Calculated properties

rVV10 predicts that C4H6Te4 (P21/c) (remark: doubtful: the cells may differ in a second way, such as a distortion that only some of them made, so their differences needn't come from the stated change) has a polycrystalline shear modulus in the Voigt-Reuss-Hill approximation of 8.15 GPa and a Hill-averaged Young's modulus of 21.56 GPa.